{"compound": "fluorite CaF2", "system": "uniaxial strain ∥ [110]: -0.75%", "method": "PBE+D3(BJ)", "min. optical phonon freq. at Γ (imag. as negative) [cm^-1]": 242.9}
{"compound": "orthorhombic Nb1 O8 Sn1 Ti2", "space_group": "No. 44", "method": "SevenNet-0 (machine-learned potential)", "min. optical phonon freq. at Γ (imag. as negative) [cm^-1]": 87.57}
{"compound": "Fe3CoNi2", "space_group": "P3m1", "method": "EAM (force field)", "min. optical phonon freq. at Γ (imag. as negative) [cm^-1]": 52.41}
{"compound": "Al1 O3 Sc1", "system": "two-dimensional structure", "method": "PBEsol", "min. optical phonon freq. at Γ (imag. as negative) [cm^-1]": -67.86}